{"compound": "a-SiO2 with 4.1 surface OH sites per nm²", "system": "band of the C-H stretch of CH bonded to two C and Hf (5 modes per cell) at the reacting site after the step O-H* + (O)2Hf(C5H5)(NMe2)* → (O)3Hf(C5H5)* + HNMe2 (earlier: HfCp(NMe2)3 binds at O-H and loses NMe2 as HNMe2, then the grafted group loses NMe2 as HNMe2 to another O-H), 1.5 nm² cell", "method": "rev-vdW-DF2", "remark": "one small patch, and a learned potential made the glass; the product may have lower forms", "mean length of the stretching bonds [Å]": 1.089}
{"compound": "β-Si3N4(0001) with 6.0 NH2 and 6.0 NH per nm²", "system": "band of the Si-N stretch of NH2 bonded to Si (mixed with the motion of the slab's own bonds; 3 modes per cell) at the reacting site after the step N-H* + SiMe3(NMe2) → N-SiMe2(NMe2)* + CH4, 1.5 nm² cell", "method": "PBEsol", "remark": "the product may have lower forms", "mean length of the stretching bonds [Å]": 1.731}
{"compound": "(-111) facet of monoclinic HfO2 hydroxylated to 2.3 terminal and 2.3 bridging OH sites per nm²", "system": "band of the antisymmetric C-H stretch of CH3 bonded to Al and Hf (one mode per cell) at the reacting site after the step O-H* + AlMe3 → O-AlMe2* + CH4, 1.3 nm² cell", "method": "r2SCAN+rVV10", "remark": "the product may have lower forms", "mean length of the stretching bonds [Å]": 1.094, "Cartesian force constant between the bond's two atoms (along the bond) [eV/Å²]": 30.4}
{"compound": "bare Si(100), with buckled dimers (p(2×2))", "system": "band of the Hf-Cl stretch of Cl bonded to Hf (mixed with the motion of the slab's own bonds; the lower in wavenumber of 2 such; 2 modes per cell) at the reacting site before the step HfCl3* → HfCl2* + Cl* (earlier: HfCl4 dissociates at its bond to Cl), 1.2 nm² cell", "method": "PBEsol", "mean length of the stretching bonds [Å]": 2.355}
{"compound": "Ru(0001), with a quarter layer of O in hcp hollows (2×2)", "system": "band of the antisymmetric Ru-O stretch of O bonded to three Ru and Ti (one mode per cell) at the reacting site after the step TiCl4 → TiCl3* + Cl*, 1.0 nm² cell", "method": "PBEsol", "remark": "the product may have lower forms", "mean length of the stretching bonds [Å]": 2.138}
{"compound": "a-InGaZnO4 with 6.9 surface OH sites per nm²", "system": "band of the O-H stretch of OH bonded to Ga (one mode per cell) at the reacting site before the step O-H* + MoO2Cl2 → O-MoO2Cl* + HCl, 1.2 nm² cell", "method": "PBEsol", "remark": "one small patch, and a learned potential made the glass", "mean length of the stretching bonds [Å]": 0.971}
{"compound": "hydroxylated α-Al2O3(0001), with 15.3 bridging OH per nm²", "system": "band of the O-H stretch of hydrogen-bonded OH bonded to three Al (one mode per cell) at the reacting site after the step O-SiMe3* + AlMe3 → O-AlMe2* + SiMe4 (earlier: SiMe3(NMe2) binds at O-H and loses NMe2 as HNMe2), 1.4 nm² cell", "method": "r2SCAN+rVV10", "remark": "the product may have lower forms", "mean length of the stretching bonds [Å]": 0.993, "Cartesian force constant between the bond's two atoms (along the bond) [eV/Å²]": 36.2, "hydrogen-bond length from H to O [Å]": 1.83}
{"compound": "bare Mo(110)", "system": "band of the antisymmetric Mo-O stretch of O bonded to three Mo (the higher in wavenumber of 2 such; one mode per cell) at the reacting site after the step OMe* → O* + CH3* (earlier: OMe is adsorbed alone), 1.1 nm² cell", "method": "PBEsol", "remark": "the product may have lower forms", "mean length of the stretching bonds [Å]": 2.038}